Computed values

| compound | space group | system | method | remark | result |
|---|---|---|---|---|---|
| FrSnAs | #186 | - | DFT-r2SCAN | - | E_form -0.43 eV atom⁻¹ |
| PdAl₄Si | #166 | Zn at the Al position (ZnAl) (4-fold site), substituted fraction x = 1/16 | DFT-r2SCAN | - | unit-cell parameter a 4.204 Å; lattice parameter c 20.48 Å; average distance from the dopant site to its 4 nearest neighbors 2.583 Å; ΔV_atom/V_atom -0.158 % |
| La₅TlSeS₃ | #8 | - | PET-MAD-S 1.6 (machine-learned potential) | - | isotropic shear modulus μ (Hill approximation) 33.84 GPa; polycrystalline Young's modulus (Hill) 89.04 GPa; maximum phonon frequency at Γ (simulation cell) 236.7 1/cm; alloy formation enthalpy from the I4/m parent compounds La₅TlSe₄ and La₅TlS₄ 4.261 meV/atom; Poisson's ratio from the Hill-averaged bulk and shear moduli 0.316; aggregate compressional wave velocity VP 4.433 km s⁻¹ |
| CsAuCdSe₂ | #12 | neutral Cd antisite on the Au site (CdAu), supercell size: 30 atoms, reference: pure elements | DFT-HSE06 | doubtful: it includes the strain energy of another functional's geometry | defect formation enthalpy ΔHf 1.06 eV |
| RhPt₂Bi₄ (001) surface | #12 | t_film = 12.1 Å | r2SCAN+D3(BJ)-ATM | - | electron work function 4.25 eV |
| cubic Laves phase NbCo₂ | - | Be at the Co position (BeCo), substituted fraction x = 1/16 | rev-vdW-DF2 | - | N(E) within ~0.4 eV of EF 1.451 states/eV per atom |
| HfZr₂ (112̄0) surface | #191 | t_film = 9.9 Å | DFT-r2SCAN | - | electron work function 4.27 eV |
| AgNi₅Te₈ | #119 | neutral Ni vacancy (VNi) (4-fold site), 28-site supercell | DFT (LDA) | - | N(E) within ~0.4 eV of EF 0.612 states/eV per atom |
| Sr₃Pd₆Bi₂Sb | #164 | neutral Sb antisite on the Bi site (SbBi), 36-site supercell | DFT-r2SCAN | - | mean radial shift ⟨Δr⟩ of the defect's first neighbours (negative if inward) 0.025 Å; maximum host-atom displacement 0.105 Å |
| Ag4AlInGa2S8 | C2/m | - | DFT-r2SCAN | doubtful | electron effective mass 0.38 m_e |
| ordered In₀.₇₅Ga₀.₂₅P₀.₇₅Sb₀.₂₅ | #38 | neutral interstitial Ga (Gaᵢ), supercell size: 32 atoms, reference: pure elements | MACE-MPA-0 (machine-learned potential) | - | defect formation enthalpy ΔHf 1.85 eV |
| Ti3Ni4 | R-3 | Cr substituting for Ti, 1 in 12 | DFT-r2SCAN | - | N(E) within ~0.4 eV of EF 0.759 states/eV per atom; spin polarization around the Fermi energy 0.72 %; net spin magnetisation per cell 3.216 μ_B; maximum local spin moment 3.056 μ_B |
| CaPS₃ | - | Se at the P position (SeP) in a sheet, substituted fraction x = 1/6 | DFT-HSE06 | doubtful: the cell's symmetry or starting geometry may have kept it from a lower structure | electron affinity χ 5.29 eV |
| ordered FeGe₀.₅Si₀.₅ (110) surface | #123 | t_film = 3.9 Å | DFT-PBEsol | - | N(E) within ~0.2 eV of EF 1.142 states/eV per atom; spin polarization around the Fermi energy -53.77 %; maximum local spin moment 1.499 μ_B |
| Ba4Cu4Co2O4Se3S | Amm2 | - | DFT-r2SCAN | doubtful | E_form -1.49 eV atom⁻¹ |
| ScMnCo₂C | #10 | - | BEEF-vdW | - | N(E) within ~0.4 eV of EF 0.738 states/eV per atom; spin polarization around the Fermi energy -47.48 %; maximum local spin moment 1.226 μ_B |